Simulation summary

[vdW-DF-C09] W2Mo2S5Se3 (P3m1), Sb substituting for Se (site 2 of 3), 16.7% Sb (remark: doubtful): net μ_spin per cell = 0.077 μB, maximum spin magnetic moment on a single atom = 0.045 μB
[DFT-PBEsol] Rh₂CoNiTi₃Al (Amm2): average bond length from Ti to its 8 closest atoms = 2.604 Å